Computed values

| formula | space group | case | method | remark | result |
|---|---|---|---|---|---|
| GeSi7(010) | No. 35 | 14.2 Å film, hydrogen-capped | PBE | - | IP 4.44 eV |
| HfTi2 | - | (100) film, about 7 Å thick ({111} on the underlying cubic axes), with Ta for the outermost Ti | LDA | - | N(E) within ~0.2 eV of EF 1.535 states/eV per atom |
| lithium hydroxide | No. 129 | free-standing 2D crystal, 4 layers | PBE+D3(BJ) | - | IP 4.91 eV |
| Hf4S4TeSe3 | - | free-standing 2D crystal | PBE | - | calculated bandgap 0.35 eV |
| HfO2 | P42/nmc | (100) surface, 3.6 Å film | PET-MAD-S 1.6+D3(BJ) (machine-learned potential) | - | surface energy 1.32 J/m² |
| TiIrSi2 | - | slab cut parallel to the (100) plane, about 8 Å thick (on the ordered crystal's own axes), with Co for the outermost Ir | PBEsol | - | average nearest-neighbor distance ⟨dNN⟩ 2.368 Å; out-of-plane distance between the outermost atoms 6.118 Å; distance from a substituted site to the nearest host atom in the film 2.195 Å |
| CdZnSeTe | R3m | Ag substituting for Zn, 1 in 7 | LDA | doubtful: it includes the strain energy of another functional's geometry | ΔE_sub 1.50 eV |
| Li2VAlO4 | Pmmn | - | HSE06+D3(BJ) | - | highest spin magnetic moment among all atomic sites 1.464 μB |